Compound  System  Theory  Remark  Energy change on adsorption of the intact molecule (negative if bound) [eV]
amorphous Al2O3 with 7.2 OH per nm², carrying the product of O-H* + RuO4 → O-RuO3(OH)*  H2 adsorbed, 1.11 nm² supercell  r2SCAN+rVV10  not checked against measurements; one patch of a glass that a learned potential made; the slab has a lower form  -0.11
amorphous SiO2 with 4.1 OH/nm²  tricarbonyl(cycloheptatriene)molybdenum adsorbed on a full inhibitor layer of trimethoxy(propyl)silane (bound by Si(nPr)(OMe)3 + H* → SiC5H13O2* + CH4O; 2.8 per nm²), 1.45 nm² supercell  rev-vdW-DF2//r2SCAN+rVV10  not checked against measurements; one patch of a glass that a learned potential made; the slab has a lower form  -0.55
clean W(110) surface  MoCl5 adsorbed on a full inhibitor layer of methanesulfonic acid (bound by MeSO3H → CH3SO3* + ½ H2; 6.1 per nm²), 1.48 nm² supercell  optB88-vdW//r2SCAN+rVV10  not checked against measurements; the adsorbed precursor is ionized, so this holds only at about one per cell  -1.87
amorphous HfO2 with 6.7 OH/nm²  bis(ethylcyclopentadienyl)ruthenium adsorbed on a full inhibitor layer of ethanol (bound by EtOH + OH* → C2H5O* + H2O; 5.9 per nm²), less one molecule per cell,, 1.19 nm² supercell  rev-vdW-DF2//r2SCAN+rVV10  not checked against measurements; one patch of a glass that a learned potential made  -0.79